DFT results

compound  symmetry  system  theory  result
SmMoO4Br  C2/m  -  r2SCAN+rVV10  ρ<sub>calc</sub> 5.04 g cm⁻³; formation energy with respect to competing phases 15 meV/atom
Ca<sub>4</sub>GeN<sub>4</sub>  P2<sub>1</sub>/c  (100) surface plane  r2SCAN  surface energy σ 1.18 J/m^2
Cd4Te3Se  Pmm2  -  HSE06+D3  theoretical band-gap energy 1.48 eV
tetragonal molybdenum disilicide  -  (001) surface plane, slab: large  RPBE  RPBE ΔE<sub>ads</sub>(*O) -0.11 eV